Calculated properties

HfZrSe10 (Amm2, #38), under biaxial strain of -2.4% in the (001) plane | HSE06+D3(BJ) | elastic strain energy: 13.25 meV/atom | average of the two in-plane principal stresses (tension taken as positive): -3.812 GPa
Ag3CuSe2 (R32), -1% biaxial strain in the (11-20) plane | r²SCAN | elastic strain energy: 1.149 meV/atom | average of the two in-plane principal stresses (tension taken as positive): -0.887 GPa
PoSe2 (R-3m, #166), +2% uniaxial deformation along [1-100] | rev-vdW-DF2 | elastic strain energy: 1.986 meV/atom | uniaxial stress (+ tensile, − compressive): 1.103 GPa
w-indium nitride, +3.38% shear, axes [1-100] and [11-20] | GGA-PBEsol | elastic strain energy: 2.938 meV/atom | stress in shear: 1.810 GPa
V5RuGe2 (P-4m2, #115), -0.8% uniaxial deformation along [100] | MACE-MPA-0 (machine-learned potential) | elastic strain energy: 0.632 meV/atom | uniaxial stress (+ tensile, − compressive): -1.914 GPa
CoI3 (C2/m, #12), +0.8% uniaxial deformation along [010] | rev-vdW-DF2 | elastic strain energy: 0.309 meV/atom | uniaxial stress (+ tensile, − compressive): 0.430 GPa
Co4FePtNi12 (P-1, #2), -1% uniaxial deformation along [100] | EAM (force field) | elastic strain energy: 0.696 meV/atom | uniaxial stress (+ tensile, − compressive): -2.011 GPa
Sb2Te3 (antimony telluride) (P-3m1, #164), +2% uniaxial deformation along [1-100] | CHGNet 0.3.0+D3(BJ) (machine-learned potential) | elastic strain energy: 0.262 meV/atom | uniaxial stress (+ tensile, − compressive): 0.135 GPa